Calculated properties

formula; system; functional; remark; result
CH3OH* decomposition to CH3O* and H* on the (211) face of rhodium carrying 1.7 acetylacetonate groups per square nanometer; 1.78 nm² cell, acac: acetylacetonate; optB88-vdW//rev-vdW-DF2; "the same calculation in rev-vdW-DF2 missed its lab check on clean surfaces' barriers; the barrier may be too high, as the path starts above the reactants' lowest state"; "transition-state energy relative to the adsorbed reactant 0.87 eV; reverse activation barrier from the separately adsorbed products 1.15 eV"
cleavage of MoCl5* into MoCl4* + Cl* on a Mo3Si(110) slab terminated by Si and pre-covered by 3.0 N(CH3)2 per nm²; simulation cell of 1.35 nm² in the surface plane; RPBE//rev-vdW-DF2; the layer rearranges into a higher form than its reference, and a lower one may exist; "transition-state energy relative to the adsorbed reactant 0.27 eV; transition-state energy referenced to the vapor-phase reactant -0.32 eV; ΔETS relative to the clean surface (gas-phase reference for both) 1.43 eV"
the reaction (CH3)3CNH2* → CH3C(CH2)(CH3)NH2* + H* on Ru(0001) precovered with 2.9 tmm per nm²; 1.02 nm² cell, tmm: trimethylenemethane; r2SCAN+rVV10//rev-vdW-DF2; the same calculation in rev-vdW-DF2 missed its lab check on clean surfaces' barriers; "transition-state energy relative to the adsorbed reactant 0.67 eV; transition-state energy referenced to the vapor-phase reactant 0.22 eV"
N2_ads → 2 N_ads on Ir(211) (NH precoverage = 9.1 nm⁻²); simulation cell of 1.09 nm² in the surface plane; rev-vdW-DF2; "this method missed its lab check on clean surfaces' barriers; the layer rearranges into a higher form than its reference, and a lower one may exist; the barrier may be too high, as the path starts above the reactants' lowest state"; transition-state energy relative to the adsorbed reactant 2.47 eV
reaction Hf(HCl)CpNCl2* → HfCpNCl2* + HCl* on Hf/N-terminated HfN(100); -; rev-vdW-DF2; "this method missed its lab check; an adsorbate's ring lies on the surface, and has nearly left its metal; freeing the products takes more than this barrier; only an estimate, as no saddle converged; a reactant or product has no intact minimum"; transition-state energy relative to the adsorbed reactant 0.18 eV
splitting of chemisorbed SiF2CH3 into adsorbed SiFCH3 and a fluorine adatom on Si-terminated Mo5Si3(110); -; r2SCAN+rVV10//rev-vdW-DF2; the same calculation in rev-vdW-DF2 missed its lab check; transition-state energy relative to the adsorbed reactant 0.55 eV
NiCl2(ads) → NiCl(ads) + Cl(ads) on Ni-terminated δ-Ni2Si(100) (axes b < a < c), Si-precovered at 13.4 nm⁻²; simulation cell of 1.05 nm² in the surface plane; rev-vdW-DF2; "this method missed its lab check on clean surfaces' barriers; the surface itself rearranges; it may split as it lands; the saddle is mainly another motion than the bond's breaking"; transition-state energy relative to the adsorbed reactant 0.14 eV
the reaction SiBr3Cl* → SiBr3* + Cl* on Si-terminated hexagonal MoSi2(10-11); -; rev-vdW-DF2; "this method missed its lab check; the surface itself rearranges"; "transition-state energy relative to the adsorbed reactant 0.83 eV; transition-state energy referenced to the vapor-phase reactant 0.31 eV"
CF2C(OH)CHC(CF3)OH* dissociating to CF3C(O)CHC(CF2)OH* + H* on Al/Cu-terminated η2-CuAl(001) (b < c < a); -; RPBE//rev-vdW-DF2; -; "transition-state energy relative to the adsorbed reactant 0.83 eV; transition-state energy referenced to the vapor-phase reactant 0.03 eV"
reaction Ti(C6H6)* → Ti(cyclo[CCHCHCHCHCH])* + H* on Si/Ti-terminated C54-TiSi2(131) (axes a < b < c); -; r2SCAN+rVV10//rev-vdW-DF2; the same calculation in rev-vdW-DF2 missed its lab check; transition-state energy relative to the adsorbed reactant 0.98 eV
reaction Mo(cyclo[CCHCHCHCH])* → Mo* + cyclo[CCHCHCHCH]* on Mo/N-terminated β-Mo2N(001); -; RPBE//rev-vdW-DF2; DFT didn't follow the whole path; transition-state energy relative to the adsorbed reactant 1.42 eV
the reaction (CH3)3CNH2* → (CH3)3CNH* + H* on Mo(110) precovered with 10.7 CO per nm²; 1.12 nm² cell; optB88-vdW//rev-vdW-DF2; the same calculation in rev-vdW-DF2 missed its lab check on clean surfaces' barriers; "transition-state energy relative to the adsorbed reactant 1.53 eV; transition-state energy referenced to the vapor-phase reactant 1.02 eV"
reaction AlCl3* → AlCl2* + Cl* on Al-terminated θ-CuAl2(001) precovered with 2.2 acac per nm²; 1.83 nm² cell, acac: acetylacetonate; optB88-vdW//rev-vdW-DF2; "the same calculation in rev-vdW-DF2 missed its lab check on clean surfaces' barriers; the surface itself rearranges; the layer rearranges into a lower form than its reference; the saddle has no imaginary mode on a rigid slab; counts from the reactant's rearranged layer; the top may be too high, as its layer is in a higher form than the reactant's"; transition-state energy relative to the adsorbed reactant 0.45 eV
reaction Hf(CH3O)(MeCp)2(CH3)* → Hf(MeCp)2(CH3)* + CH3O* on Si-terminated HfSi(210) (axes b < c < a); -; RPBE//rev-vdW-DF2; "DFT didn't follow the whole path; the reactant is unbound in this method, so this means little"; transition-state energy relative to the adsorbed reactant 0.44 eV
transfer of a CH3CH(CH2)CH3 ligand from adsorbed Al(CH3CH(CH2)CH3)2(EtCp) to the Al-terminated Ni2Al3(10-11) surface, leaving Al(CH3CH(CH2)CH3)(EtCp)*; -; RPBE//rev-vdW-DF2; "an adsorbate's ring lies on the surface, and has nearly left its metal; the barrier may be too low, as DFT didn't follow the whole path"; transition-state energy relative to the adsorbed reactant 0.62 eV
the reaction C2H4* → CH2CH* + H* on Al/Ru-terminated RuAl(110); -; optB88-vdW//rev-vdW-DF2; the same calculation in rev-vdW-DF2 missed its lab check; "transition-state energy relative to the adsorbed reactant 0.31 eV; transition-state energy referenced to the vapor-phase reactant -0.95 eV"
reaction Si2H6* → 2 SiH3* on Si-terminated CoSi2(111) precovered with 3.4 (EtCp) per nm²; simulation cell of 1.49 nm² in the surface plane; RPBE//rev-vdW-DF2; "the layer has a lower arrangement that the search missed; DFT didn't follow the whole path; the reactant is unbound in this method, so this means little"; transition-state energy relative to the adsorbed reactant 3.16 eV
the reaction Ni(Me-amd)* → Ni* + Me-amd* on Ni/Si-terminated NiSi(010) (axes b < a < c); Me-amd: N,N'-dimethylacetamidinate; optB88-vdW//rev-vdW-DF2; "the same calculation in rev-vdW-DF2 missed its lab check; the barrier may be too low, as DFT didn't follow the whole path"; transition-state energy relative to the adsorbed reactant 0.47 eV
reaction Si2H6* → 2 SiH3* on Si-terminated IrSi(011) (axes b < a < c) precovered with 5.1 F per nm²; simulation cell of 1.57 nm² in the surface plane; rev-vdW-DF2; "this method missed its lab check on clean surfaces' barriers; an adsorbed state may be short-lived; it may split as it lands; only an estimate, as no saddle converged; further bonds break past the saddle"; transition-state energy relative to the adsorbed reactant 0.65 eV